First-principles data

compound & space group & method & remark & energy of mixing from Ba2VO4 and Pb2VO4 in the I4/mmm structure [meV/atom] \\
\hline
BaPb3V2O8 & Amm2 & HSE06 hybrid DFT & doubtful: it includes the strain energy of another functional's geometry & -20.07 \\